Pt₃Se₄Te₂, freestanding sheet / r2SCAN meta-GGA (remark: doubtful: it includes the strain energy of another functional's geometry) / E_form: -0.4 eV per atom
Si₃GeSn₂ [Cm, #8] / revPBE / E_form: 0.1 eV per atom
AgCu₃Ni₂AlSn [Pmm2, #25], superlattice with a 1 + 1 repeat / DFT (PBEsol) / E_form: -0.1 eV per atom
Sn₆SiGe [P4̄m2, #115], superlattice with a 1 + 1 repeat / DFT (PBEsol) / E_form: 0.1 eV per atom
Ru₂RhNiAl₄ [Pmm2, #25] / PET-OMat-S (machine-learned potential) / E_form: -0.8 eV per atom
CuNi2Ge2 [Pmma] / DFT-LDA (remark: doubtful: it includes the strain energy of another functional's geometry) / E_form: -0.2 eV per atom
CoI₂, freestanding sheet / rev-vdW-DF2 / E_form: -0.2 eV per atom
MoWGe₂Si₂ [Cmm2, #35], superlattice with a 2 + 2 repeat / WC (remark: doubtful: it includes the strain energy of another functional's geometry) / E_form: -0.3 eV per atom
SnTe₂, freestanding sheet / MACE-MPA-0 (machine-learned potential) (remark: doubtful: it includes the strain energy of another functional's geometry) / E_form: -0.1 eV per atom
Ta₃Nb₃As₂P₄ [Imm2, #44], superlattice with a 1 + 1 repeat / DFT (PBE) / E_form: -0.9 eV per atom
antiperovskite ZnCNi₃ / SevenNet-0 (machine-learned potential) / E_form: -0.1 eV per atom
CsSnClBr₂ [Pmmm, #47] / DFT (PBEsol) / E_form: -1.4 eV per atom
Ag₂CuAl [P4/mmm, #123] / PET-OMAD-S (machine-learned potential) / E_form: -0.1 eV per atom
Bi₂SeTe₂, freestanding sheet / MACE-MPA-0+D3(BJ) (machine-learned potential) / E_form: -0.2 eV per atom
TaNbN₂ [P6̄m2, #187] / rSCAN / E_form: -1.4 eV per atom
AlCdC2Ni6 [P4/mmm], 1 + 1 superlattice / optB88-vdW (remark: doubtful: it includes the strain energy of another functional's geometry) / E_form: -0.1 eV per atom
Fe₂Co₂PdPtNi₂ [R3m, #160], superlattice with a 1 + 1 repeat / PET-OMat-S (machine-learned potential) / E_form: 0.0 eV per atom
Cs2Se [Fm-3m] / r2SCAN meta-GGA / E_form: -1.3 eV per atom
AlInGa2N2As2 [Pc], 2 + 2 superlattice / WC / E_form: -0.4 eV per atom
TaNbW₂C₂N₂ [Pmm2, #25], superlattice with a 3 + 3 repeat / DFT (PBEsol) / E_form: -0.8 eV per atom
Mg₃AsP [P3m1, #156], superlattice with a 1 + 1 repeat / WC / E_form: -0.6 eV per atom
In₂GaP₂As [Imm2, #44] / MS2 / E_form: -0.3 eV per atom
MnCoPt3Ni3 [Pmmm], 2 + 2 superlattice / DFT (PBEsol) / E_form: -0.1 eV per atom
CuTaO₃ [R3̄c, #167] / DFT (PBEsol) / E_form: -2.1 eV per atom